Computed values

Compound, Space group, Case, Functional, Remark, Computed band gap Eg [eV]
wolframite InNbO4, -, uniaxially strained by +1.5% along [010], GW (G0W0 from HSE06), "doubtful: the step to a band edge, which was taken from another method's bands, may not hold here", 5.27
NbPd3Zn2, P4/mmm, -, PBEsol+SOC, -, 0.00
CoNiAlSi2, Cm, -, EV93, -, 0.00
Mo2RhNi, Pmmn, "(001) biaxial strain, ε = +0.75%", DFT-PBEsol, -, 0.00
Hf4AuGeC2, P-6m2, -, MVS, -, 0.00
Mg3Cd2ZnSe6, P3m1, -, AM05, -, 1.16
Pb2ZnSnS4, Pmm2, -, DFT-r2SCAN, -, 0.00
BaIrO2, Cmcm, -, DFT-HSE06, -, 0.00